formula & case & method & remark & change in adsorption energy from the clean surface (positive if weaker) [eV] \\
\hline
adsorbed Si3H8 on the silicon-terminated (10-12) surface of NbSi2 already bearing 7.8 CH3O per square nanometer & slab area 1.53 × 10⁻¹⁴ cm² per cell & rev-vdW-DF2 & this method missed its lab check on clean surfaces; the surface itself rearranges; an adsorbed state may be short-lived; it may split as it lands; it binds differently on the clean surface & 1.16 \\
Ir(C2H4)2(acac) on Ir(111) with 5.0 C2H5 nm⁻² preadsorbed & 1.61 nm² cell, acac: acetylacetonate & optB88-vdW//rev-vdW-DF2 & the same calculation in rev-vdW-DF2 missed its lab check on clean surfaces; it may split as it lands; it binds differently on the clean surface & 1.44 \\
adsorbed Co(CH2CHCH2)(CO)3 on the silicon-terminated (111) surface of CoSi2 already bearing 5.4 CH3 per square nanometer & slab area 1.49 × 10⁻¹⁴ cm² per cell & RPBE//rev-vdW-DF2 & the same calculation in rev-vdW-DF2 missed its lab check on clean surfaces; the surface itself rearranges; it binds differently on the clean surface & 0.05 \\
MoCl4 adsorbed on Al-precovered Mo(110) with 14.3 Al atoms per nm² & slab area 1.12 × 10⁻¹⁴ cm² per cell & rev-vdW-DF2 & this method missed its lab check on clean surfaces; it may split as it lands; an adsorbed state may be short-lived & 2.14 \\
CH3CHOH* on p-cymene-precovered Ru(0001) (0.6 cymene/nm²) & 1.59 nm² cell, cymene: p-cymene & r2SCAN+rVV10//rev-vdW-DF2 & the same calculation in rev-vdW-DF2 missed its lab check on clean surfaces; the clean surface's cell may differ in width & 0.15 \\
CH3O adsorbed on Rh(211) precovered with 1.7 (EtCp) per nm² & 1.78 nm² cell & rev-vdW-DF2 & this method missed its lab check on clean surfaces; the clean surface's cell may differ in width & 0.01 \\
Sc(Me-amd)3 adsorbed on Al/Sc-terminated Al3Sc(111) precovered with 6.9 H per nm² & 2.03 nm² cell, Me-amd: N,N'-dimethylacetamidinate & rev-vdW-DF2 & this method missed its lab check on clean surfaces; the search may have missed a lower arrangement of the layer; it binds differently on the clean surface & 0.62 \\
SiH3SiHSiH3 adsorbed on Ni/Si-terminated NiSi(111) precovered with 1.9 ethylcyclopentadienyl groups per square nanometre & slab area 1.54 × 10⁻¹⁴ cm² per cell & optB88-vdW//rev-vdW-DF2 & the same calculation in rev-vdW-DF2 missed its lab check on clean surfaces; the clean surface's cell may differ in width & -0.11 \\